Computed values

| Formula | Symmetry | Method | Remark | Calculated band gap [eV] |
|---|---|---|---|---|
| Li$_3$PrAs$_2$ | P$\bar{3}$m1 | HSE | 4f levels left out | 0.49 |